Cs₃La₂PuSe₆ (C2/m, #12) / r2SCAN+rVV10 / m_e*: 27.00 m0
LaAuOS (Cmme, #67) / DFT (r2SCAN) / m_e*: 0.90 m0
C₅H₃NOS (P2₁/c, #14) / r2SCAN+rVV10 / m_e*: 5.50 m0
Cs₂AmO₄ (I4/mmm, #139) / DFT (r2SCAN) / m_e*: 4.20 m0
Dy(SO₄)F (Pnma, #62) / DFT (r2SCAN) / m_e*: 1.40 m0
NpIClF (R3m) / r2SCAN+rVV10 / m_e*: 49.00 m0
K₄SmHo₃Se₈ (R3̄m, #166) / r2SCAN+rVV10 / m_e*: 0.55 m0
Na₂PbNiO₄ (P2/m, #10) / r2SCAN+U / m_e*: 0.38 m0
LiAc₄PtO₈ (Cmmm, #65) / DFT (r2SCAN) / m_e*: 5.60 m0
C₆H₇N₂NaO₆ (P1̄, #2) / r2SCAN+rVV10 / m_e*: 9.70 m0
SbOF₃ (Immm, #71) / r2SCAN+rVV10 / m_e*: 0.54 m0
Li₂ZnGeO₄ (lithium zinc germanate) (Pmn2₁, #31) / DFT (r2SCAN) / m_e*: 0.40 m0
NaGa₃O₂F₆ (P3̄m1, #164) / DFT (r2SCAN) / m_e*: 0.51 m0
CuC₄N₁₀H₁₀Br₂ (P1̄, #2) / r2SCAN+rVV10 / m_e*: 20.00 m0
GaVO₄ (gallium vanadate) (I4̄, #82) / DFT (r2SCAN) / m_e*: 2.30 m0
CaFeSiO₄·H₂O (Cc, #9) / r2SCAN+U / m_e*: 0.74 m0